Calculated properties

Formula & Space group & System & Functional & Remark & Result \\
\hline
Si-Ge bond breaking by H2O in the water-solvated Si(GeH₃)₂(OH)-GeH₃ cluster model of SiGe & - & extra explicit H2O: 3, medium: pure water, mechanism: associative & r2SCAN-D4/SMD//B3LYP-D4 & this method missed its lab check; in ωB97M-V/SMD it lies below a neighboring minimum, so is no barrier from that side & Gibbs free energy of the first transition state (Si-O bond formation and H transfer) relative to the separated reactants at 25 °C 69.7 kJ mol⁻¹; ΔG_TS4 relative to the sum of the isolated reactants (H transfer, T = 25 °C) 54.0 kJ mol⁻¹ \\
baddeleyite (ZrO₂) & - & V_O-Ge_Zr associate, charge 0, on the O site with 3 Zr at 2.05 to 2.16 Å, atom: Ge with 3 O at 1.90 to 2.03 Å, part of the defect & HSE06 ΔSCF on r2SCAN geometries & such values missed their lab check & Ge 2p XPS chemical shift vs. Ge on the Zr site (q = 0) -1.22 eV \\
gaseous CuCl(py) & - & name: chloro(pyridine)copper & PBE0-D3(BJ)//ωB97X-D3(BJ) & not checked against measurements & vertical first electron affinity 0.60 eV; adiabatic electron affinity (EA_a) 0.88 eV; anion vertical detachment energy 0.98 eV \\
rock salt Al0.67Sc0.33N with Lu on 16.7% of the cation sites & - & stress-free, one quasi-random Al24Sc16Lu8N48 cell & r2SCAN+rVV10 & - & volume/cation 20.50 Å^3 \\
Cu & Fm3̄m & free-standing (111) slab, 1.24 nm thick,, slab of 6 atomic layers, ordered N adlayer (9 atoms/nm²) on the top surface, 300 K, transport along [101̄] & RPBE on rescaled r2SCAN geometries & not checked against measurements & ballistic electrical conductance per unit transverse length 11.6 G₀/nm; ballistic conductance per unit cross-sectional area 0.704 ×10¹⁵ S/m²; area-normalized ballistic conductance relative to bulk 0.630; conductivity normalised by its bulk value at the same constant τ 0.399; fraction of the adsorbate-free film's ballistic conductance along the same lattice direction 0.617 \\
pristine Ru(0001) & - & ordered monolayer of the alkyne C20H38 (R-C≡CH → RCC* + ½ H2, R = octadecyl) & r2SCAN+rVV10 on rev-vdW-DF2 geometries & this kind of calculation missed its lab check & coverage Γ of lowest E per molecule (tested at 3.97, 4.54 and 5.29) 3.97 molecules/nm² \\
CH₃CH₂CH₂CH₃/Co(0001) adsorption system & - & - & r2SCAN+rVV10//rev-vdW-DF2 & the same calculation in rev-vdW-DF2 missed its lab check on binding energies & Gibbs free energy change on adsorption (harmonic) at 200 °C and 10 Pa 0.56 eV; Gibbs free energy change on adsorption (harmonic) at 300 °C and 10 Pa 0.79 eV; Gibbs free energy change on adsorption (harmonic) at 400 °C and 10 Pa 1.01 eV \\
Si2H6 adsorbed on bare TiN(100) & - & coverage 0.86 per nm², intact & rev-vdW-DF2 & - & shortest adsorbate–surface Si–N distance 1.77 Å \\
germanium adatom on graphene & - & - & transition-state theory on PBEsol with r2SCAN+rVV10's prefactor & the same calculation in r2SCAN+rVV10 missed its lab check on barriers; only a scale, as the barrier is under 3 kT & hopping rate per path in the easiest direction at 25 °C 1.1e+11 s⁻¹; hopping rate per path in the easiest direction at 100 °C 1.5e+11 s⁻¹; hopping rate per path in the easiest direction at 250 °C 2.2e+11 s⁻¹; hopping rate per path in the easiest direction at 400 °C 2.7e+11 s⁻¹ \\
wurtzite Ga0.75Sc0.25N with In on 8.33% of the cation sites & - & stress-free, one quasi-random Ga32Sc12In4N48 cell, single domain & HSE06 hybrid DFT & the same calculation in r2SCAN+rVV10 missed its lab check & piezoelectric coefficient d33 8.6 pm/V; piezoelectric coefficient d31 -3.5 pm/V; piezoelectric coefficient d15 -3.4 pm/V; d33,f (clamped film, along c) 5.54 pm/V \\
RuAl & Pm3̄m & iron replacing aluminum at the fault corresponding to the peak of the [001](110) GSFE curve & RPBE on r2SCAN geometries & not checked against measurements; the straight path's top, though a path that relaxes sideways is lower & ΔE_seg (site adjacent to the fault plane, nearest position, negative = segregation favored) 0.578 eV; segregation energy at the lowest-energy site near the fault (negative = bound) 0.006 eV \\
gas-phase dissociative ionization e⁻ + Ru(C2Me2)(CO)3 → Ru(C2Me2)(CO)2⁺ (rearranged) + CO + 2 e⁻ & - & C2Me2: 2-butyne & ωB97M-V//ωB97X-D3(BJ) & not checked against measurements; far from the other functionals & thermodynamic threshold energy at 0 K 8.35 eV \\
reaction WBr5(g) + 2 SiH3N(CH3)2(g) → WSi2(s) + 2 HN(CH3)2(g) + 5/2 Br2(g) + 2 H2(g) & - & - & ωB97M(2) with measured sublimation enthalpies and rev-vdW-DF2's formation energy of the solid & the same calculation in ωB97M-V missed its lab check & ΔH_298K for the reaction 2.79 eV \\
Na and Ga co-doped wurtzite ZnO (25% and 25% of cation sites, respectively) & - & stress-free, single Zn₂₄Na₁₂Ga₁₂O₄₈ special quasirandom structure, collective polarization reversal through the hexagonal-BN-like intermediate & DFT-LDA & the same calculation in r2SCAN+rVV10 missed its lab check; real films switch at far lower fields & intrinsic coercive field from max. dE/dP along the path, forward switching 12.2 MV/cm; intrinsic coercive field for backward switching, from the steepest slope of the energy path 13.6 MV/cm \\
the aqueous cleavage of the Si-O bond of Si(C2H5)(OH)2-OSiH3 (a cluster model of a low-k film or a silane's monolayer) by water (helped by H3PO4) & - & 3 further explicit waters, etchant at 1 mol/L, associative path & ωB97M-V/C-PCM//B3LYP-D4 & this method missed its lab check & Gibbs energy change ΔG for forming the prereaction complex from the separated reactants at 25 °C 18.2 kJ mol⁻¹; Gibbs free energy change at 25 °C from the separated reactants to transition state 1 (Si-O bond-forming step) 77.6 kJ mol⁻¹; ΔG(INT) vs. separated reactants (adduct, 25 °C) 75.9 kJ mol⁻¹; ΔG(TS2, Si–O cleavage + 2 H transfers) vs. separated reactants at 25 °C 108.5 kJ mol⁻¹; G_rel of the product complex (25 °C, reference: infinitely separated reactants) 54.2 kJ mol⁻¹ \\
bare Mo(110) & - & pentanenitrile adsorbed, 1.12 nm² cell & r2SCAN+rVV10 & - & shortest N–Mo distance between the molecule and the surface (N in the molecule, Mo in the surface) 2.03 Å; shortest C–Mo distance between the molecule and the surface (C in the molecule, Mo in the surface) 2.18 Å; maximum fractional increase in the molecule's C-N bond length upon adsorption 19 %; net QTAIM (Bader) charge of the adsorbed species -1.39 e \\